{"formula": "reaction Rh(acac)(cod)* → Rh(cyclo[CH2CH2CHCHCH2CHCHCH])(acac)* + H* on Rh(211) precovered with 11.2 B per nm²", "case": "1.78 nm² cell, acac: acetylacetonate, cod: 1,5-cyclooctadiene", "xc": "rev-vdW-DF2", "remark": "the barrier may be far too high, as the path may not begin at the reactant's lowest pose", "C-H bond length in the transition state (breaking bond) [Å]": 1.36, "TS imaginary mode frequency with a frozen slab (absolute value) [cm⁻¹]": 532, "net Bader charge on the adsorbate in the activated complex [e]": -0.55, "zero-point energy correction to the forward activation energy [eV]": -0.18}